[HSE06 + spin-orbit coupling] lanthanum palladium sulfide (La2PdS3) [No. 15], p-type conduction: Seebeck coefficient at 900 K (doping 1e+18 per cm³) = 685 μV/K, Seebeck coefficient at 900 K (doping 1e+19 per cm³) = 487 μV/K, Seebeck coefficient at 900 K (doping 1e+20 per cm³) = 289 μV/K, Seebeck coefficient at 900 K (doping 1e+21 per cm³) = 98 μV/K